First-principles data

| Compound | Symmetry | Case | Theory | Remark | Result |
|---|---|---|---|---|---|
| β-silicon nitride | - | silicon-site boron paired with silicon-site carbon, energetically preferred configuration in each charge state | r2SCAN meta-GGA | the supercell may bias an open shell's anisotropy; not checked against measurements | sensitivity of the defect formation energy to biaxial tensile strain in the (001) plane, charge state +1, electron chemical potential at the VBM 55 meV/%; dE_f/dε for uniaxial stress ∥ [100] (ε > 0 in tension, q = +1, E_F = E_VBM, min. over orientations) -26 meV/%; strain coefficient of the formation energy (tension positive) for uniaxial loading along [100] with free lateral relaxation, most positive over orientations, charge +1, Fermi level at E_V 94 meV/% |
| monoclinic hafnium dioxide | - | hafnium-site technetium, energetically preferred configuration in each charge state | HSE06 hybrid DFT | the supercell may bias an open shell's anisotropy; not checked against measurements | sensitivity of the defect formation energy to biaxial tensile strain in the (001) plane, charge state +1, electron chemical potential at the VBM 119 meV/%; strain coefficient of the formation energy for uniaxial stress along [100], tension positive, charge state q = +1, E_F = VBM 61 meV/% |
| IGZO | P2/m, no. 10 | gallium-site silicon paired with an oxygen monovacancy, cation-ordered structure, lowest-energy configuration for each charge state | HSE06 hybrid DFT | the pair may not be bound; not checked against measurements | sensitivity of the defect formation energy to biaxial tensile strain in the (001) plane, charge state +3, electron chemical potential at the VBM 230 meV/%; strain coefficient of the formation energy for uniaxial stress along [100], tension positive, charge state q = +3, E_F = VBM 18 meV/% |
| alpha-aluminium oxide | - | aluminum-site nickel, energetically preferred configuration in each charge state | r2SCAN meta-GGA | the supercell may bias an open shell's anisotropy; not checked against measurements | sensitivity of the defect formation energy to biaxial tensile strain in the (001) plane, charge state -1, electron chemical potential at the VBM -200 meV/%; strain coefficient of the formation energy for uniaxial stress along [100], tension positive, charge state q = -1, E_F = VBM -71 meV/% |